{"compound": "β-Ga2O3", "space_group": "C2/m, monoclinic", "system": "nitrogen-for-oxygen substitution neighboring a gallium-site vacancy, Ga site: 4-fold O coordination, mean distance 1.84 Å, O site: 3-fold Ga coordination, mean distance 1.87 Å, net moment 1 μB (q = +1) and 2 μB (q = 0), metastable geometry for q = +1", "method": "r²SCAN", "remark": "it has rearranged away from the named sites; the same atoms are lower as another defect; one charge is never the lowest (negative U); one vibration describes it poorly; from an extrapolated curve; such barriers missed their lab check, and real ones can be far lower", "classical electron capture barrier at charge +1 from the configuration coordinate diagram [eV]": 0.70}
{"compound": "beta-SiC", "system": "manganese-for-silicon substitution, M_tot = 4 μ_B at q = -1, M_tot = 5 μ_B at q = -2", "method": "r²SCAN", "remark": "one charge would lose its carrier to a band; such barriers missed their lab check, and real ones can be far lower", "classical electron capture barrier at charge -1 from the configuration coordinate diagram [eV]": 0.25, "Marcus-theory energy barrier to electron capture, initial charge -1 [eV]": 0.25}
{"compound": "rutile TiO2", "system": "magnesium-for-titanium substitution, spin magnetic moments of 0 and 1 μB in charge states 0 and -1, respectively, metastable in charge state -1", "method": "HSE", "remark": "the same atoms are lower as another defect; one charge is never the lowest (negative U); depends on the cell's size; from an extrapolated curve; such barriers missed their lab check, and real ones can be far lower", "classical electron capture barrier at charge 0 from the configuration coordinate diagram [eV]": 0.07, "Marcus-theory energy barrier to electron capture, initial charge 0 [eV]": 0.07}
{"compound": "m-HfO2", "system": "titanium-for-hafnium substitution neighboring an oxygen-site vacancy, 3-fold Hf-coordinated O site, mean distance 2.08 Å, total magnetic moment 0 μB for q = +2 and 1 μB for q = +1", "method": "HISS", "remark": "from an extrapolated curve; such barriers missed their lab check, and real ones can be far lower", "classical electron capture barrier at charge +2 from the configuration coordinate diagram [eV]": 1.01}
{"compound": "ordered Hf0.5Zr0.5O2", "space_group": "Pc, monoclinic", "system": "tantalum-for-hafnium substitution neighboring interstitial hydrogen, spin magnetic moments of 1 and 0 μB in charge states -1 and -2, respectively, metastable in charge state -2", "method": "HISS", "remark": "a lower electronic state was found; such barriers missed their lab check, and real ones can be far lower", "classical electron capture barrier at charge -1 from the configuration coordinate diagram [eV]": 0.15, "Marcus-theory energy barrier to electron capture, initial charge -1 [eV]": 0.13}
{"compound": "α-quartz SiO2", "space_group": "P3221", "system": "N on O's site next to interstitial H, net spin 1 μB at charge -1 and 0 μB at charge -2, in a metastable form at charge -2", "method": "r²SCAN", "remark": "one charge is never the lowest (negative U); the pair isn't bound at some charges; one vibration describes it poorly; such barriers missed their lab check, and real ones can be far lower", "classical electron capture barrier at charge -1 from the configuration coordinate diagram [eV]": 0.65}
{"compound": "diamond cubic Si", "space_group": "Fd-3m", "system": "S on Si's site next to Se on Si's site, net spin 1 μB at charge +1 and 0 μB at charge 0", "method": "HISS", "remark": "depends on the cell's size; from an extrapolated curve; such barriers missed their lab check, and real ones can be far lower", "classical electron capture barrier at charge +1 from the configuration coordinate diagram [eV]": 0.28}
{"compound": "Al1 N1", "system": "manganese-for-aluminum substitution, M_tot = 4 μ_B at q = 0, M_tot = 5 μ_B at q = -1", "method": "r²SCAN", "remark": "from an extrapolated curve; such barriers missed their lab check, and real ones can be far lower", "hole capture barrier Eb (classical, CCD, initial charge state q = -1) [eV]": 0.63}
{"compound": "O1 Zn1", "system": "rhenium-for-zinc substitution, M_tot = 2 μ_B at q = +3, M_tot = 3 μ_B at q = +2", "method": "HSE", "remark": "from an extrapolated curve; such barriers missed their lab check, and real ones can be far lower", "classical electron capture barrier at charge +3 from the configuration coordinate diagram [eV]": 0.12, "Marcus-theory energy barrier to electron capture, initial charge +3 [eV]": 0.12, "Marcus barrier for hole capture in charge state +2 [eV]": 0.11}
{"compound": "monoclinic ZrO2", "system": "interstitial carbon, spin magnetic moments of 1 and 0 μB in charge states +3 and +2, respectively, metastable in charge state +3", "method": "r²SCAN", "remark": "one charge is never the lowest (negative U); such barriers missed their lab check, and real ones can be far lower", "classical electron capture barrier at charge +3 from the configuration coordinate diagram [eV]": 0.96}
{"compound": "bixbyite In2O3", "space_group": "Ia-3, cubic", "system": "carbon-for-oxygen substitution neighboring interstitial hydrogen, spin magnetic moments of 0 and 1 μB in charge states +3 and +2, respectively, metastable in charge state +3", "method": "DD-r²SCAN", "remark": "it has rearranged away from the named sites; one charge is never the lowest (negative U); from an extrapolated curve; such barriers missed their lab check, and real ones can be far lower", "classical electron capture barrier at charge +3 from the configuration coordinate diagram [eV]": 0.04}
{"compound": "Ga1 N1", "system": "potassium-for-gallium substitution, M_tot = 1 μ_B at q = +1, M_tot = 2 μ_B at q = 0", "method": "HISS", "remark": "the spin is unsure; may be a broken-symmetry spin state; the carrier's state changes on the way, so the curve is extrapolated; from an extrapolated curve; such barriers missed their lab check, and real ones can be far lower", "classical electron capture barrier at charge +1 from the configuration coordinate diagram [eV]": 1.44}
{"compound": "wurtzite BeO", "system": "oxygen-site vacancy, M_tot = 0 μ_B at q = -2, M_tot = 1 μ_B at q = -3", "method": "HISS", "remark": "a lower electronic state was found; one charge is never the lowest (negative U); one vibration describes it poorly; such barriers missed their lab check, and real ones can be far lower", "classical electron capture barrier at charge -2 from the configuration coordinate diagram [eV]": 0.03, "Marcus-theory energy barrier to electron capture, initial charge -2 [eV]": 0.07}
{"compound": "corundum (Al2O3)", "system": "bismuth-for-aluminum substitution, M_tot = 1 μ_B at q = -1, M_tot = 0 μ_B at q = -2", "method": "HSE", "remark": "such barriers missed their lab check, and real ones can be far lower", "classical electron capture barrier at charge -1 from the configuration coordinate diagram [eV]": 0.06, "Marcus-theory energy barrier to electron capture, initial charge -1 [eV]": 0.06}